When interstitial O near the polar-face SiO₂/4H-SiC interfaces, model 3 (SiO₂/4H-SiC(0001) Si-face interface 1, 1.0 Å into the amorphous SiO₂, neighbours 2 Si at q = 0 and 2 Si at q = -2) is calculated with r2SCAN (remark: one site in one model; its rebonding leaves an atom further out short of a bond; the defect moves or rebonds away from this site; the same calculation in HSE06 missed its lab check), the effective electron correlation energy, U_eff, of the defect in charge state -1 is -1.04 eV.